compound & system & functional & remark & infrared intensity (per cell, field normal to the surface) [km/mol] \\
\hline
α-cristobalite SiO$_{2}$(101) surface with 4.9 single silanol groups per nm² & band of the rock of CH3 bonded to Si (the lower in wavenumber of 2 such; one mode per cell) at the reacting site after the step O-H* + SiMe3(NEt2) → O-SiMe2(NEt2)* + CH4, 1.6 nm² cell & rev-vdW-DF2 & not checked against measurements; the product may have lower forms & 1.2 \\